Simulation summary

GeS, sheet | LAK | computed maximum gap around the Fermi energy: 2.110 eV | computed energy gap between occupied and unoccupied states: 2.110 eV
SnSi₅C₆ (P3m1), neutral tin self-interstitial (Snᵢ), 36 atoms/cell | HSE06@PBE | computed maximum gap around the Fermi energy: 1.219 eV | computed energy gap between occupied and unoccupied states: 1.219 eV
Al15SnTe4Se4S8 (P3m1) | r2SCAN+rVV10 | computed maximum gap around the Fermi energy: 0.508 eV | computed energy gap between occupied and unoccupied states: 0.000 eV
WMoSTe₃ (P3m1) | r²SCAN | computed maximum gap around the Fermi energy: 0.279 eV | computed energy gap between occupied and unoccupied states: 0.279 eV